Simulation summary

formula & symmetry & system & theory & remark & result \\
\hline
CH3COOH on the clean Co(0001) surface & - & molecular adsorption, coverage 1.19 nm⁻² & r2SCAN+rVV10 & - & net Bader charge on the adsorbate -0.07 e; work function change on adsorption -1.31 eV; magnitude of the adsorbate's Hirshfeld spin moment 0.03 μB \\
antiphase boundary on (0 0 1) with displacement vector 1/2[1 -1 0] in L12 Al3Li & - & - & r²SCAN & - & excess volume per area -0.05 Å; shortest Li-Li distance 3.96 Å; shortest Li-Al distance 2.80 Å; shortest Al-Al distance 2.80 Å \\
CHNH$_{2}$* → CHNH* + H* on the Al-terminated Al$_{3}$Ta(110) surface & - & - & harmonic transition-state theory on r2SCAN+rVV10//rev-vdW-DF2 & the same calculation in rev-vdW-DF2 missed its lab check on barriers & log10 of the forward rate constant in s⁻¹ (200 °C) -1.5; log10 of the forward rate constant in s⁻¹ (300 °C) 1.1; log10 of the forward rate constant in s⁻¹ (400 °C) 2.9; log10 of the backward rate constant in s⁻¹ (300 °C, per site at unit coverages) 1.6 \\
the first intermediate in the aqueous cleavage of the Si-Si bond of SiH(SiH3)(OH)-SiH3 (a cluster model of silicon) by OH⁻ & - & 3 further explicit waters, etchant at 1 mol/L, associative path; at this point: adduct & ωB97M-V/SMD//B3LYP-D4 & - & Si-Si Wiberg bond order (bond to the leaving group) 0.94; intrinsic atomic orbital charge on the central Si 0.75 e; intrinsic atomic orbital charge on the leaving Si 0.32 e \\
O-doped Σ9 (221)[1$\bar{1}$0] symmetric tilt grain boundary of fcc Cu & - & one solute per 0.77 nm² of boundary area & GGA-PBEsol & only its sign in r2SCAN was checked against measurements & Rice-Wang change in the work of separation per solute atom (negative if embrittling) (solute left where the cleavage finds it) -0.98 eV \\
gaseous Ru(PF3)4 & - & name: tetrakis(trifluorophosphine)ruthenium & ωB97X-D3(BJ) & - & Hirshfeld charge on the Ru atom -0.05 e; least positive Hirshfeld charge on one trifluorophosphine ligand -0.05 e; most positive Hirshfeld charge on one trifluorophosphine ligand 0.07 e \\
baddeleyite-type hafnium oxide & - & Ru$_{Hf}$, total magnetic moment 3 μB for q = +1 and 2 μB for q = 0 & DD-r2SCAN & such values missed their lab check & relaxation energy (charge +1, from the geometry of charge 0) 0.81 eV; Huang Rhys factor (charge +1, from the geometry of charge 0) 17; effective phonon energy (charge +1, along the +1/0 configuration coordinate) 40 meV; relaxation energy (charge 0, from the geometry of charge +1) 0.86 eV; Huang Rhys factor (charge 0, from the geometry of charge +1) 17; effective phonon energy (charge 0, along the +1/0 configuration coordinate) 41 meV \\
PhSH adsorbed on amorphous Si3N4 with 4.3 NH2 and 4.3 NH per nm² & - & molecular adsorption, coverage 0.86 nm⁻² & r2SCAN+rVV10 & one small patch, and a learned potential made the glass; the surface is metastable, as it has a lower form & net Bader charge on the adsorbate -0.07 e; vacuum level shift on adsorption 0.29 eV \\
intermediate species in the vapor-phase reaction between Pt(CH$_{3}$)$_{2}$(CO)$_{2}$ and SiH$_{4}$ that yields Pt(SiH$_{3}$)(CH$_{3}$)(CO)$_{2}$ and CH$_{4}$ & - & singlet, Pt–C not yet broken, Pt–Si already formed, no other reacting bond present & ωB97X-D3(BJ) & - & H-C distance (bond that the reaction forms) 2.49 Å; H-C Mayer bond order (bond that the reaction forms) 0.06 \\
amorphous In-Zn-O with In:Zn = 1:5 & - & O atom (bonded to 1 In and 3 Zn at 1.97 to 2.16 Å), quenched, defect-free, sample ID 1 & HSE06 on r2SCAN geometries & such values missed their lab check; a learned potential made the glass & quadrupole coupling C_Q of ¹⁷O -2.86 MHz \\
the gas-phase reaction SiCl(CH3)3 + Si(OH)3(Si(OH)3) → Si(CH3)3(Si(OH)3) + SiCl(OH)3 & - & second reactant: a molecular model of an oxygen vacancy, which is an Si-Si bond; surface modeled: silica & transition-state theory with Eckart tunneling on ωB97M-V//ωB97X-D3(BJ) & not checked against measurements; another of the model's groups binds in the highest saddle, which may lie too low & log10 of the reaction probability per collision (100 °C, high-pressure limit) -37.0; log10 of the reaction probability per collision (200 °C, high-pressure limit) -30.8; log10 of the reaction probability per collision (300 °C, high-pressure limit) -26.8; log10 of the reaction probability per collision (400 °C, high-pressure limit) -23.9 \\
reaction Rh(acac)3* → Rh(acac)2* + acac* on Rh(111) precovered with 3.8 NH per nm² & - & 1.57 nm² cell, acac: acetylacetonate & rev-vdW-DF2 & this method missed its lab check on clean surfaces' barriers; any barrier to entering the layer is left out; only an estimate, as no saddle converged & energy of the transition state relative to the gas-phase reactant -0.18 eV \\
V_O near the interface of Al$_{2}$O$_{3}$ with cation-terminated In$_{0.5}$Ga$_{0.5}$As(001) & - & 0.8 Å into the amorphous Al2O3 from interface 2, the lower cation-terminated (001) face of In0.5Ga0.5As against Al2O3, at a site bonded to 1 Al + 1 Ga + 1 In, Fermi level at the VBM of In0.5Ga0.5As, against O2 molecules & HSE & one site in one model; includes a wider rearrangement of the stack; not checked against measurements & formation energy (charge +1) 4.49 eV; formation energy (charge 0) 4.24 eV; formation energy (charge -1) 5.23 eV; formation energy (charge -2) 6.21 eV \\
amorphous indium gallium zinc oxide with an atomic ratio of In:Ga:Zn = 1:1:2 & - & O atom (neighbours Zn at 1.97 Å (which has 4 O), Zn at 2.00 Å (4 O), Zn at 2.01 Å (4 O), Zn at 2.03 Å (4 O)), quenched, defect-free, sample ID 3 & LAK ΔSCF on r2SCAN geometries & not checked against measurements; a learned potential made the glass & core-level O 1s binding-energy shift (relative to its element's mean in the defect-free film) -0.28 eV \\
amorphous indium gallium zinc oxide with an atomic ratio of In:Ga:Zn = 1:3:6 & - & Zn atom (bonded to 5 O; 2.84 Å from the defect) at interstitial H (charge +1; as a hydroxyl; nearest metals Zn at 2.2 Å, Zn at 2.4 Å, Zn at 2.4 Å, Ga at 2.6 Å and Zn at 2.8 Å) & LAK on r2SCAN geometries & such values missed their lab check; a learned potential made the glass; includes a lasting rearrangement of the glass & quadrupole coupling C_Q of ⁶⁷Zn -21.6 MHz \\
Ti(NMe2)4 adsorbed on bare bixbyite Y2O3(111) & - & molecular adsorption, coverage 0.52 nm⁻² & ωB97M-V//r2SCAN+rVV10 & not checked against measurements & adsorption energy (negative if bound) -2.88 eV \\
hydroxylated monoclinic ZrO$_{2}$($\bar{1}$11) surface with a bridging OH density of 4.5 nm⁻² & - & reaction O-H* + SiMe3(NMe2) → O-SiMe3* + HNMe2 (first ligand exchange), lateral cell area of 1.33 nm² & rev-vdW-DF2//r2SCAN+rVV10 & not checked against measurements & adsorption energy before reaction (negative if bound) -0.78 eV; reaction energy (from the separated reactants to the separated products) -0.88 eV; reaction energy (from the separated reactants to the adsorbed products, before desorption) -1.27 eV; desorption energy of the gaseous product 0.39 eV \\
the transition state of the gas-phase reaction Mo(CO)5 + Si(NH2)(OSiH3)3 → MoH(NHSi(OSiH3)3)(CO)5 & - & singlet path; second reactant: a molecular model of an amino group on oxide; surface modeled: silicon oxynitride & ωB97X-D3(BJ) & - & H-N distance (breaking bond) 1.68 Å; H-N Mayer bond order (breaking bond) 0.16; Mo-H distance (forming bond) 1.70 Å; Mo-H Mayer bond order (forming bond) 0.55; Mo-N distance (forming bond) 2.21 Å; Mo-N Mayer bond order (forming bond) 0.51 \\
gaseous acnac & - & name: the neutral radical of the 4-methylamino-3-penten-2-onato ligand & binary-encounter-Bethe (BEB) theory on Hartree-Fock orbitals with an ωB97M-V threshold & not checked against measurements & electron-impact ionization rate coefficient (Maxwellian electrons, kT = 2 eV) 2.7e-16 m³/s; electron-impact ionization rate coefficient (Maxwellian electrons, kT = 3 eV) 2.3e-15 m³/s; electron-impact ionization rate coefficient (Maxwellian electrons, kT = 5 eV) 1.7e-14 m³/s; electron-impact ionization rate coefficient (Maxwellian electrons, kT = 10 eV) 9.8e-14 m³/s \\
rock salt Al0.83Sc0.17N with Gd on 12.5% of the cation sites & - & stress-free, one quasi-random Al34Sc8Gd6N48 cell & r2SCAN+rVV10 & - & effective coordination number of Al 5.4; mean bond length of Al 2.050 Å; effective coordination number of Sc 5.7; mean bond length of Sc 2.179 Å; effective coordination number of Gd 5.8; mean bond length of Gd 2.317 Å \\
amorphous In-Ga-Zn oxide (In:Ga:Zn = 5:1:3) & - & In atom (with a share of the trapped electrons; neighbours O at 2.08, 2.10 and 2.20 Å; nearest metal Zn at 2.64 Å; 3.13 Å from the defect) at interstitial H (charge -1; as a hydroxyl; nearest metals Ga at 2.4 Å, Ga at 2.5 Å, In at 2.6 Å, Zn at 3.0 Å and In at 3.1 Å) & HSE06 ΔSCF on r2SCAN geometries & not checked against measurements; a learned potential made the glass; it may ionize in a larger cell; metals trap two of the electrons, and in HSE06 such forms are almost never as stable as charge +1; includes a lasting rearrangement of the glass; without the cell's charged background, about 0.2 eV higher per unit of positive charge & core-level In 3d binding-energy shift (relative to its element's mean in the defect-free film) -0.77 eV \\
gas-phase dissociative ionization e⁻ + Si(OH)2(OEt) → Si(OH)2⁺ + OEt + 2 e⁻ & - & - & PBE0-D3(BJ)//ωB97X-D3(BJ) & not checked against measurements; a structure keeps a stray imaginary mode & thermochemical threshold energy at 0 K 11.73 eV \\
layered hexagonal (held flat) Al0.67Sc0.33N with Hf on 6.25% of the cation sites and compensating vacancies on 2.08% of the cation sites & - & stress-free, one quasi-random Al28Sc16Hf3N48 cell & r2SCAN+rVV10 & - & effective coordination number of N 4.4; mean bond length of N 2.025 Å \\
fragmentation of surface-bound Ru(CH$_{3}$C(O)CC(CH$_{3}$)O) into adsorbed atomic ruthenium and adsorbed CH$_{3}$C(O)CC(CH$_{3}$)O on the aluminum-terminated RuAl(100) facet & - & - & harmonic transition-state theory on rev-vdW-DF2 & this method missed its lab check on barriers & log10 of the forward rate constant in s⁻¹ (200 °C) 4.9; log10 of the forward rate constant in s⁻¹ (300 °C) 6.3; log10 of the forward rate constant in s⁻¹ (400 °C) 7.3; log10 of the backward rate constant in s⁻¹ (300 °C, per site at unit coverages) 3.4 \\
one Hf atom adsorbed on freestanding graphene with an SW defect & - & - & RPBE on r2SCAN+rVV10 geometries & not checked against measurements & barrier to pass through the sheet from where it lands 3.34 eV \\
*CH$_{3}$CHCH$_{2}$ → *CH$_{2}$CHCH$_{2}$ + *H on Ir(211) predosed with oxygen to 3.7 atoms nm⁻² & - & lateral cell area: 1.09 nm² & r2SCAN+rVV10//rev-vdW-DF2 & not checked against measurements & reaction energy (each species adsorbed separately) -0.43 eV \\
SF6 adsorbed on bare θ-TaN(0001), ending in Ta & - & coverage 1.12 per nm², intact & r2SCAN+rVV10 & this method missed its lab check; the surface is metastable, as it has a lower form; at best metastable, as a reacted form is lower in r2SCAN+rVV10 & adsorption energy (negative if bound) -0.25 eV \\
NiAl & Pm-3m & in biaxial tension in (111), equal strains in the plane, free along its normal & r²SCAN & past the first instability in r2SCAN & strain energy (at 10% biaxial strain) 229.6 meV/atom; strain energy (at 12% biaxial strain) 314.2 meV/atom; strain energy (at 14% biaxial strain) 406.1 meV/atom; strain energy (at 16% biaxial strain) 503.5 meV/atom; strain energy (at 18% biaxial strain) 604.1 meV/atom; strain energy (at 20% biaxial strain) 707.0 meV/atom \\
amorphous SiO$_{2}$ (low density) & - & one triplet O2 molecule, at one cell's bottleneck, in a ring of 8 Si and 8 O atoms, centred 2.37 Å from the nearest atom of the undisturbed glass, closest contact O to O 2.59 Å, at the transition state & r2SCAN+rVV10 & the glass is a bond-switching model; the search can miss sites where the gas takes an electron or reacts & harmonic wavenumber of the guest with the glass held still (highest mode) 1620 cm-1; harmonic wavenumber of the guest with the glass held still (2nd highest mode) 240 cm-1; harmonic wavenumber of the guest with the glass held still (3rd highest mode) 210 cm-1; harmonic wavenumber of the guest with the glass held still (4th highest mode) 130 cm-1; harmonic wavenumber of the guest with the glass held still (5th highest mode) 100 cm-1 \\
the gas-phase dissociative electron attachment e⁻ + RuH(PF3)4 → RuH(PF3)3 + PF3⁻ & - & - & PBE0-D3(BJ)//ωB97X-D3(BJ) & not checked against measurements & thermochemical threshold energy at 0 K 2.10 eV \\
ZnInGaO4 & R3m & N on O's site, ordered model, (3 Ga + 1 Zn)-coordinated O site, neutral, 1 unpaired electron, 1e20 defects/cm³, 300 K, relaxation-time approximation & HSE06 (partly with r2SCAN force constants) + T-matrix and Boltzmann transport & the same calculation in r2SCAN missed its lab check; leaves out scattering by the defect's spin or reorientation; the real, disordered material conducts heat much less well & phonon frequency (below which 50% of the heat is carried) 1.8 THz; phonon mean free path (below which 50% of the heat is carried) 180 nm \\
amorphous indium gallium zinc oxide with an atomic ratio of In:Ga:Zn = 1:3:2 & - & O atom (bonded to 2 Ga and 1 Zn; 3.71 Å from the defect) at an O vacancy holding one H (charge -1; as H on metal; the missing O was bonded to 1 In and 2 Ga; nearest metals Ga at 1.8 Å, Ga at 2.0 Å, Ga at 2.8 Å, In at 3.0 Å and Zn at 3.3 Å) & LAK on r2SCAN geometries & such values missed their lab check; a learned potential made the glass; metals trap two of the electrons, and in HSE06 such forms are almost never as stable as charge +1; includes a lasting rearrangement of the glass & quadrupole coupling C_Q of ¹⁷O 4.86 MHz \\